With HSE06, we obtain for a neutral P vacancy in Fr2GeP2 [Ibam] (supercell of 30 atoms) a mean outward displacement of first-shell atoms from the defect site of -0.042 Å and a largest host-atom relaxation distance of 0.281 Å. With r2SCAN, we obtain for a neutral Al vacancy in Hf4AlC2Se [P-6m2] (supercell of 32 atoms) a mean outward displacement of first-shell atoms from the defect site of 0.008 Å and a largest host-atom relaxation distance of 0.155 Å. Calculations on a neutral Ba vacancy (site 2 of 3) in Ba3LaS4 [P2/c] (supercell of 32 atoms) with r2SCAN yield a mean outward displacement of first-shell atoms from the defect site of 0.102 Å and a largest host-atom relaxation distance of 0.145 Å. Calculations on a neutral Nb vacancy in TaNbAs2 [Imm2] (36-atom simulation cell, -2.4% equibiaxial strain parallel to (001), a {001} plane of the underlying tetragonal lattice) with PBEsol yield a mean outward displacement of first-shell atoms from the defect site of -0.078 Å and a largest host-atom relaxation distance of 0.107 Å. With r2SCAN, we obtain for a neutral Cu-on-Au antisite in AuCu3Sn4 [P-3m1] (48-atom cell) a mean outward displacement of first-shell atoms from the defect site of -0.088 Å and a largest host-atom relaxation distance of 0.099 Å. Calculations on a neutral Sb-on-Cd antisite defect in BaCaCdSb2 [Cmc21] (supercell of 30 atoms) with r2SCAN yield a mean outward displacement of first-shell atoms from the defect site of 0.162 Å and a largest host-atom relaxation distance of 0.253 Å. Calculations on a neutral Si vacancy in NbMoSi [Pnma] (supercell of 24 atoms) with r2SCAN yield a mean outward displacement of first-shell atoms from the defect site of -0.053 Å and a largest host-atom relaxation distance of 0.122 Å. With r2SCAN, we obtain for a neutral Pt vacancy (next to 6 Cu and 6 Pt) in Pt3Cu2 [P4/m] (supercell of 30 atoms) a mean outward displacement of first-shell atoms from the defect site of -0.049 Å and a largest host-atom relaxation distance of 0.104 Å. With PBEsol, we obtain for a neutral S vacancy (site 2 of 3) in MgCd4S5 [I-4m2] (supercell of 30 atoms) a mean outward displacement of first-shell atoms from the defect site of -0.453 Å and a largest host-atom relaxation distance of 0.456 Å. With r2SCAN, we obtain for a neutral Zn vacancy (site 1 of 2) in MgCdZn6O8 [P3m1] (32-atom cell) a mean outward displacement of first-shell atoms from the defect site of 0.197 Å and a largest host-atom relaxation distance of 0.240 Å. Calculations on a neutral W-on-Ta antisite defect (site 1 of 2) in TaWMoP3 [Pmm2] (supercell of 48 atoms) with r2SCAN yield a mean outward displacement of first-shell atoms from the defect site of -0.025 Å and a largest host-atom relaxation distance of 0.027 Å. With r2SCAN, we obtain for a neutral Ge vacancy (next to 1 Ge and 3 Si) in GeSi2 [Amm2] (36-atom cell) a mean outward displacement of first-shell atoms from the defect site of -0.209 Å and a largest host-atom relaxation distance of 0.342 Å. Calculations on a neutral Sc-on-Bi antisite defect in Sc4SnBiN2 [P-6m2] (supercell of 32 atoms) with r2SCAN yield a mean outward displacement of first-shell atoms from the defect site of 0.010 Å and a largest host-atom relaxation distance of 0.085 Å. Calculations on a neutral Sc-on-In antisite defect in MgSc2In [Cmcm] (supercell of 32 atoms) with r2SCAN yield a mean outward displacement of first-shell atoms from the defect site of -0.004 Å and a largest host-atom relaxation distance of 0.103 Å. Calculations on a neutral Cu vacancy in Y2CuGeBi [P63/mmc] (supercell of 30 atoms) with r2SCAN yield a mean outward displacement of first-shell atoms from the defect site of 0.025 Å and a largest host-atom relaxation distance of 0.068 Å. With HSE06, we obtain for a neutral Ga-on-N antisite defect in InGaAl2N4 [I-42m] (supercell of 40 atoms) a mean outward displacement of first-shell atoms from the defect site of 0.254 Å and a largest host-atom relaxation distance of 0.584 Å. Calculations on a neutral Mg-on-Gd antisite in Mg3Gd [Fm-3m] (32-atom cell) with PBEsol (remark: not the ground state) yield a mean outward displacement of first-shell atoms from the defect site of -0.124 Å and a largest host-atom relaxation distance of 0.124 Å. Calculations on a neutral Al vacancy in FeAl2 [Fddd] (supercell of 48 atoms) with r2SCAN (remark: doubtful) yield a mean outward displacement of first-shell atoms from the defect site of -0.073 Å and a largest host-atom relaxation distance of 0.202 Å. Calculations on a neutral Hf-on-Rh antisite defect in Hf2RhNiCu2Al2 [P-4m2] (supercell of 32 atoms) with r2SCAN yield a mean outward displacement of first-shell atoms from the defect site of 0.076 Å and a largest host-atom relaxation distance of 0.088 Å. Calculations on a neutral In vacancy (site 1 of 2) in ScTiCu4In2 [P4/mmm] (supercell of 32 atoms) with r2SCAN yield a mean outward displacement of first-shell atoms from the defect site of -0.297 Å and a largest host-atom relaxation distance of 0.298 Å. Calculations on a neutral La-on-Zr antisite defect in La2ZrTiO7 [Imma] (supercell of 44 atoms) with r2SCAN yield a mean outward displacement of first-shell atoms from the defect site of 0.227 Å and a largest host-atom relaxation distance of 0.274 Å. With r2SCAN, we obtain for a neutral P vacancy (site 3 of 3) in In5N2P3 [Cm] (supercell of 30 atoms) a mean outward displacement of first-shell atoms from the defect site of -0.178 Å and a largest host-atom relaxation distance of 0.343 Å. With r2SCAN, we obtain for a neutral Si vacancy (site 2 of 8) in TiPt4Pd3Si8 [Pm] (supercell of 32 atoms) a mean outward displacement of first-shell atoms from the defect site of 0.005 Å and a largest host-atom relaxation distance of 0.109 Å. With r2SCAN, we obtain for a neutral Al vacancy (6-fold site) in MgGaAlO4 [Cm] (supercell of 28 atoms) a mean outward displacement of first-shell atoms from the defect site of 0.222 Å and a largest host-atom relaxation distance of 0.269 Å. Calculations on a neutral Rb vacancy (16-fold site) in Rb2NiAs2 [Cmcm] (supercell of 30 atoms) with r2SCAN yield a mean outward displacement of first-shell atoms from the defect site of -0.056 Å and a largest host-atom relaxation distance of 0.328 Å. Calculations on a neutral S vacancy (site 2 of 3) in Ca6S5 [C2/m] (supercell of 33 atoms) with r2SCAN yield a mean outward displacement of first-shell atoms from the defect site of -0.013 Å and a largest host-atom relaxation distance of 0.020 Å. With r2SCAN, we obtain for a neutral Rb vacancy in Rb2OsO2F4 [C2/m] (supercell of 36 atoms) a mean outward displacement of first-shell atoms from the defect site of 0.049 Å and a largest host-atom relaxation distance of 0.202 Å. With r2SCAN, we obtain for a neutral Ni vacancy in BaIrNiAs2 [I-4m2] (25-atom cell) a mean outward displacement of first-shell atoms from the defect site of -0.099 Å and a largest host-atom relaxation distance of 0.115 Å. With r2SCAN, we obtain for a neutral Ti vacancy (15-fold site) in Ti10FeSb5 [C2] (supercell of 32 atoms) (remark: doubtful) a mean outward displacement of first-shell atoms from the defect site of 0.018 Å and a largest host-atom relaxation distance of 0.193 Å. Calculations on a neutral S-on-Te antisite defect in PtSTe [C2/m] (supercell of 36 atoms) with r2SCAN+rVV10 yield a mean outward displacement of first-shell atoms from the defect site of -0.046 Å and a largest host-atom relaxation distance of 0.094 Å. Calculations on a neutral Co-on-Si antisite defect (site 1 of 5) in CoNi4Si10 [C2/m] (supercell of 45 atoms) with r2SCAN yield a mean outward displacement of first-shell atoms from the defect site of 0.165 Å and a largest host-atom relaxation distance of 0.199 Å. Calculations on a neutral Nb-on-Mo antisite (next to 8 Mo) in Ti2NbMo5 [I4/mmm] (32-atom cell) with r2SCAN yield a mean outward displacement of first-shell atoms from the defect site of 0.032 Å and a largest host-atom relaxation distance of 0.032 Å.